DFT results

Within LDA, Hg4ZnSTe4 in #8 (remark: doubtful: it includes the strain energy of another functional's geometry) is found to have a formation energy from the elements of -0.20 eV/atom.
Hf3Ni2Ga in #123 was studied in WC (remark: doubtful: it includes the strain energy of another functional's geometry), where its formation energy from the elements equals -0.43 eV/atom.
Within PET-OMat-S (machine-learned potential), VNb2 in I4/mmm is found to have a formation energy from the elements of 0.06 eV/atom.
Mg2Zn4SeTe5 in P3m1 was studied in PET-OMAD-S (machine-learned potential), where its formation energy from the elements equals -0.56 eV/atom.
Cu2Ge in #225 was studied in PET-OMat-S (machine-learned potential), where its formation energy from the elements equals 0.13 eV/atom.
Within r2SCAN+SOC, Zr4Ge2CN in P-3m1 is found to have a formation energy from the elements of -1.11 eV/atom.
CaZn2SiGe in #63 was studied in LDA, where its formation energy from the elements equals -0.33 eV/atom.
CuInSSe in #9 was studied in LAK (remark: doubtful: it includes the strain energy of another functional's geometry), where its formation energy from the elements equals -0.69 eV/atom.
Be2ZnCdTe4 in Pm was studied in r2SCAN, where its formation energy from the elements equals -0.48 eV/atom.
Within r2SCAN, MgBeSe2 in #8 is found to have a formation energy from the elements of -1.15 eV/atom.
Within HSE06, MgZnSiO4 in Cmc21 is found to have a formation energy from the elements of -2.31 eV/atom.
Within rVV10, Ti2SnS6 in #164 is found to have a formation energy from the elements of -1.10 eV/atom.